Computed values

* rhombohedral LaAlO3 in #167, Mg–Si complex (Mg_Al–Si_Al), ground-state configuration in each charge state: hybrid DFT (HSE06) (remark: not checked against measurements) (+1/0) defect level above the top of the valence band 0.21 eV
* a-InGaO (In:Ga = 3:1), O atom (bonded to 3 In and 1 Ga; 3.11 Å from the defect) at an O vacancy (charge 0; the missing O was bonded to 2 In and 1 Ga; nearest metals In at 1.6 Å, Ga at 1.6 Å, In at 2.3 Å, In at 3.2 Å and Ga at 3.5 Å): LAK on r²SCAN geometries (remark: such values missed their lab check; a learned potential made the glass) oxygen-17 quadrupolar coupling C_Q 2.95 MHz
* Cl-precovered Ru(0001) (6.9 × 10¹⁴ Cl cm⁻²): H2* → 2 H*, cell cross-section 1.02 nm^2: RPBE//rev-vdW-DF2 forward activation barrier from the adsorbed reactant 0.43 eV, reverse activation energy relative to the separately adsorbed products 0.65 eV
* amorphous multicomponent oxide with In, Ga and Zn cations in a mole ratio of 1:3:6, O atom (neighbours Ga at 1.80 Å (which has 4 O), Zn at 1.91 Å (4 O), Zn at 1.92 Å (5 O); 3.78 Å from the defect) at an O vacancy (charge 0; the missing O was bonded to 2 Ga and 1 Zn; nearest metals Ga at 1.0 Å, Ga at 2.0 Å, Zn at 2.4 Å, Zn at 3.1 Å and Zn at 3.6 Å): HSE06 on r²SCAN geometries (remark: such values missed their lab check; a learned potential made the glass) oxygen-17 quadrupolar coupling C_Q 5.08 MHz, EFG tensor asymmetry 0.63